At the DFT (r2SCAN) level, a Zn atom (bonded to 4 O; 3.91 Å from the defect) at interstitial H (charge -1; as H on metal; nearest metals In at 1.8 Å, Ga at 2.7 Å, Zn at 2.8 Å, Ga at 3.1 Å and In at 3.3 Å) in low-density amorphous structure of InGaZnO₄ at 4.75 grams per cubic centimetre (remark: not checked against measurements; a learned potential made the glass; usually not the lowest form at this charge; without the cell's charged background, about 0.2 eV higher per unit of positive charge; with the core hole its sign may differ) shows a Zn 1s binding energy shift in the initial-state approximation, relative to the Zn mean in the pristine film of 0.29 eV and an initial-state Zn 1s core-level shift (CLS) from the same atom's binding energy in the pristine structure of -0.13 eV.
At the r²SCAN on r²SCAN+rVV10 geometries level, a freestanding (0001)-oriented film of wurtzite GaN (P63mc, 6 cation layers thick) (2×2 cell, with 3 × (F⁻ added on the positive face and H⁺ added on the negative face) per 35 Å² cell) (remark: not checked against measurements; sensitive to the arrangement of H) shows an E_vac(P+ face) − E_vac(P− face) of 3.39 eV.
According to r²SCAN ΔSCF on r²SCAN+rVV10 geometries, a surface Si atom (bonded to 3 O, and to Cl of the adsorbate; 1.3 Å below the adsorbate-free surface's top heavy atom) beside reacted SiCl4 (split into Cl3Si (on O) and Cl (on Si)) on am-SiO₂ with a surface concentration of 4.1 Si-CH₃ moieties per nm² (coverage 0.69 per nm²) (remark: its lab check passed, but had no case like this; one small patch, and a learned potential made the glass; other products may be lower) has a Si 2p3/2 core-level binding energy (CLBE, from the surface's pre-adsorption vacuum level, aligned to one measured peak) of 108.08 eV, a Si 2p3/2 binding energy shift relative to the substrate peak of -0.01 eV, an initial-state component of the Si 2p3/2 binding energy shift with respect to the substrate line of 0.02 eV and a Si 2p3/2 XPS shift due to final-state effects, measured from the substrate's own peak of -0.03 eV.
According to DFT (r2SCAN), an O atom (bonded to 4 Ga; 2.24 Å from the defect) at an O vacancy holding one H (charge +1; as H on metal; the missing O was bonded to 3 Ga; nearest metals Ga at 1.8 Å, Ga at 1.9 Å, Ga at 2.4 Å, Ga at 3.3 Å and Ga at 3.6 Å) in amorphous Ga2O3 (remark: such values missed their lab check; a learned potential made the glass) has a ¹⁷O quadrupole coupling constant (C_Q) of 2.54 MHz and an electric field gradient asymmetry parameter of 0.49.
At the DFT (PBEsol) level, the band of the rock of NH3 bonded to Al (6 modes per cell) on AlN(0001) with 0.75 ML NH₂ and 0.25 ML NH₃ on the top-layer Al atoms (1.0 nm² cell) (remark: the slab has an unscreened polarization field) shows an intensity-weighted band centre (harmonic) of 902 cm-1.
At the r²SCAN+rVV10//rev-vdW-DF2 level, the reaction Ti(NH2)(Cp)* + H* → Ti(NH2)* + CpH* on N/Ti-terminated TiN(100) (remark: the same calculation in rev-vdW-DF2 missed its lab check; a lower minimum lies just before the saddle; only an estimate, as no saddle converged) shows an energy barrier measured from the isolated adsorbed reactants of 2.56 eV.
According to optB88-vdW//rev-vdW-DF2, ZnI_ads → Zn_ads + I_ads on the (110) surface of molybdenum (remark: the same calculation in rev-vdW-DF2 missed its lab check; a bond is so stretched that an adsorbate may be little more than its pieces; the path may rise further; the barrier may be far too high, as the path may not begin at the reactant's lowest pose; the path may not begin at the reactant's pose; only an estimate, as no saddle converged) has a forward barrier E_a,fwd, referenced to the adsorbed reactant of 0.89 eV.
At the r²SCAN+rVV10 level, pseudomorphic Pt/Nb(110) (1 monolayer) shows a workfunction of 4.56 eV, a minimum first-layer–substrate Nb distance of 2.68 Å, a mean Bader charge per first-layer atom of -0.58 e, a layer-resolved Hirshfeld spin moment per atom of the top layer, absolute value of 0.00 Bohr magnetons and an E_d − E_F of the surface layer of -2.56 eV.
According to ωB97M-V/SMD//B3LYP-D4, the second transition state in the aqueous cleavage of the Si-O bond of SiF3-OSi(NH2)3 (a cluster model of silicon oxynitride) by acid hydrolysis with H3O⁺ (3 further explicit waters, etchant at 1 mol/L, associative path; at this point: H transfer) has a Si–O(leaving group) Wiberg bond index of 0.66, an IAO charge on the central Si atom of 2.02 e and an IAO atomic charge on the departing O atom of -1.02 e.
At the rev-vdW-DF2 level, the surface reaction H₂O(ads) + Br(ads) → HBr(ads) + OH(ads) on W(110) (remark: not checked against measurements) shows an energy of reaction with all species adsorbed separately of 1.18 eV.
According to harmonic transition-state theory on optB88-vdW//rev-vdW-DF2, the elementary step cyclo[CCH₂CH₂CHCHCHCH₂CH]* → cyclo[CCCH₂CH₂CHCHCHCH₂]* + H* on the Al/Ir-terminated IrAl(110) surface (remark: the same calculation in rev-vdW-DF2 missed its lab check on barriers) has a log10 of the forward rate constant in s⁻¹ at 200 °C of 13.0, a log10 of the forward rate constant in s⁻¹ at 300 °C of 13.1, a log10 of the forward rate constant in s⁻¹ at 400 °C of 13.1 and a log10(k_rev/s⁻¹) at 300 °C, per site at unit coverages of 6.2.
At the PBE0-D3(BJ) on r²SCAN+rVV10 geometries level, one CO2 molecule in phosphosilicate glass with one P to eight Si (modelled as Si32P4O74) (at one cell's bottleneck, in a ring of 10 Si and 10 O atoms, centred 2.09 Å from the nearest atom of the undisturbed glass, closest contact C to O 2.52 Å) (remark: not checked against measurements; the glass is a bond-switching model) shows a bottleneck energy of the easiest permeation path through the glass, relative to the permeant in vacuum of 0.77 eV and an E_a for diffusion (highest transition state on the easiest route through the glass vs. the most stable site) of 1.18 eV.
At the hybrid DFT (HSE06) level, a Ge dangling bond (backed by two Ge and one O) with B in place of the Ge near the interface of Al2O3 on Ge(001) (0.8 Å into the Ge from interface 1, the upper (001) face of Ge against Al2O3) (remark: one site in one model; the defect moves or rebonds away from this site) shows a total spin moment in charge state -2 of 0.00 Bohr magnetons, a minimum bond length at the B atom (B–O bond), charge state -2 of 1.287 Å and an IAO charge of the B atom, charge state -2 of 0.09 e.
According to B2GP-PLYP-D3(BJ)//ωB97X-D3(BJ), the gas-phase ion-pair formation e⁻ + Ir(hfac)(C2H4) → Ir(C2H4)⁺ + hfac⁻ + e⁻ (hfac: hexafluoroacetylacetonato) (remark: not checked against measurements) has an E_th (thermochemical, 0 K) of 7.60 eV.
According to transition-state theory on ωB97M(2)//PBE0-D3(BJ), the gas-phase reaction Hf(NMe2)3(NEtMe) → Hf(NHMe)(NMe2)3 + C2H4 (remark: not checked against measurements) has a log10 of the high-pressure-limit unimolecular rate constant k∞ in s⁻¹ at 200 °C of -17.8, a log10 of the high-pressure-limit unimolecular rate constant k∞ in s⁻¹ at 300 °C of -12.4 and a log10 of the high-pressure-limit unimolecular rate constant k∞ in s⁻¹ at 400 °C of -8.5.
At the ωB97M-V/SMD//B3LYP-D4 level, the aqueous cleavage of the Si-O bond of Si(OSiH3)3-OH (a cluster model of SiO2) by H3PO4 with H3O⁺ (3 further explicit waters, etchant at 1 mol/L, its parts already together, associative path) (remark: this method missed its lab check; the change with temperature is unreliable) shows a Δ‡G at 80 °C (greatest increase from the reactants or any preceding local minimum) of 71.2 kJ mol⁻¹, a log10 k (Eyring, per bond, k in s⁻¹, 80 °C, 1 M preassociated etchant) of 2.3, a Δ‡G at 160 °C (greatest increase from the reactants or any preceding local minimum) of 88.1 kJ mol⁻¹ and a log10 k (Eyring, per bond, k in s⁻¹, 160 °C, 1 M preassociated etchant) of 2.3.
According to RPBE//r²SCAN+rVV10, the reaction O(surface) + F2(g) → 2 F(surface) + 1/2 O2(g) on initially bare a-HfO₂ after replacement of 7.5 O/nm² with F (2 F per O replaced) (1.20 nm² cell) (remark: not checked against measurements; a rebuilt layer, which a real surface needn't reach; one patch of a glass that a learned potential made; the slab may be too thin) has a cumulative average reaction energy up to this coverage, starting from zero of -4.46 eV.
At the LAK + Landauer transport level, the Σ11 (554)/(-1-18)[1-10] asymmetric tilt grain boundary in fcc Al (remark: the same calculation in r2SCAN missed its lab check) shows an ASR (area-specific resistance) of 0.404 fΩ m², a ⟨R⟩ for electrons impinging from the (554) grain of 34.7 %, a ⟨R⟩ for electrons impinging from the (1̄1̄8) grain of 37.5 % and a specific Landauer conductance (per unit area) of 0.8941 ×10¹⁵ S/m².
According to r²SCAN-D4//PBE0-D3(BJ), the gas-phase reaction In(OMe)3 + H2S → In(OMe)2(SH) + MeOH (remark: not checked against measurements) has a reaction enthalpy change, ΔH_rxn (298 K) of -68.5 kJ mol⁻¹.
At the DFT (r2SCAN) level, bcc-Mo(110)/W₂B/bcc-Mo(110) with a roughly 10 Å melt-quenched W₂B layer (the lowest in energy of 3 small samples, listed from the bottom up, close-packed rows parallel) (remark: a learned potential made the glass) shows an average Bader charge per B atom in the interlayer of -0.92 e and an average Bader charge per W atom in the interlayer of 0.38 e.
At the DFT (r2SCAN) level, the point defect P_Ta in θ-tantalum nitride (remark: not checked against measurements) shows a trace of the relaxation volume tensor of 0.8 Å^3, an on-site magnetic moment of the solute of 0.0 Bohr magnetons, a change in total magnetic moment due to the defect of 0.3 Bohr magnetons, a rate of change of formation energy with (001) in-plane biaxial tensile strain of -38 meV/%, a minimum ∂E_form/∂ε over orientations, uniaxial tension along [100] with lateral relaxation of -17 meV/% and a strain derivative of the defect formation energy for uniaxial stress along [100] (tensile strain positive), maximum over defect orientations of -6 meV/%.
According to r²SCAN-D4//ωB97X-D3(BJ), the gas-phase dissociative ionization e⁻ + Mo(PhEt)(CO)2 → Mo(CO)2⁺ + PhEt + 2 e⁻ (PhEt: ethylbenzene) (remark: not checked against measurements) has an E_th (thermochemical, 0 K) of 10.26 eV.
According to r²SCAN on HSE06 geometries, the point defect Irᵢ in silicon-I (charge 0, spin 1/2, about Cs symmetry, nucleus: Ir with 6 Si at 2.33 to 2.44 Å, part of the defect, 2.33 Å from the atom with the most spin) has a local spin population from Voronoi analysis of 0.151 electrons.
According to r²SCAN+rVV10, Mg_Al–O_N pair at the 180° (101̄0) domain wall in wurtzite AlN (the zigzag inversion boundary IDB*, charge 0, defect at (0.333, 0.667, 0) and (0.333, 0.667, -0.5) of the non-polar parent's cell, one defect per 93 Å² of wall, wall moving held flat) (remark: not checked against measurements) has a domain-wall step barrier through the defect, easier direction of 3.049 eV, a domain-wall step barrier through the defect, harder direction of 3.208 eV, a maximum cumulative energy rise as the domain wall passes the defect, easier direction of 3.284 eV, an overall DW propagation barrier across the defect site (harder direction) of 3.715 eV and a domain-wall propagation barrier in the absence of the defect, at equal wall area of 3.109 eV.